Simulation summary

According to WC, orthorhombic IrV has an electronic density of states near the Fermi level (within about 0.2 eV) of 0.645 states/eV per atom and a mean Fermi speed of 2.789 10⁵ m/s.
According to r2SCAN, MoSnTe4 (space group P-6m2) has an electronic density of states near the Fermi level (within about 0.2 eV) of 0.302 states/eV per atom.
According to r²SCAN-L, AgIr2Sc3 (space group Cmmm) has an electronic density of states near the Fermi level (within about 0.2 eV) of 0.521 states/eV per atom.
At the OFR2 level, InNi2Nb (space group P4/mmm) shows an electronic density of states near the Fermi level (within about 0.2 eV) of 0.723 states/eV per atom and a mean Fermi speed of 3.123 10⁵ m/s.
At the HSE06 level, BaSrAgZn (space group R3m) shows an electronic density of states near the Fermi level (within about 0.2 eV) of 0.694 states/eV per atom.
According to rVV10, 1T-tantalum disulphide (+1.2% uniaxial strain parallel to [11-20]) has an electronic density of states near the Fermi level (within about 0.2 eV) of 0.565 states/eV per atom, a mean Fermi speed of 4.791 10⁵ m/s, a total energy per atom referenced to zero strain of 1.298 meV per atom and a uniaxial normal stress (compression negative) of 1.632 GPa.
According to PBEsol, SnInSb (space group P63mc) (+2.4% axial strain along [0001] at fixed cross-section) has an electronic density of states near the Fermi level (within about 0.2 eV) of 0.442 states/eV per atom, a total energy per atom referenced to zero strain of 3.040 meV per atom and a uniaxial normal stress (compression negative) of 1.367 GPa.
At the LDA level, V2WMo (space group Fm-3m) shows an electronic density of states near the Fermi level (within about 0.2 eV) of 0.660 states/eV per atom and a mean Fermi speed of 6.716 10⁵ m/s.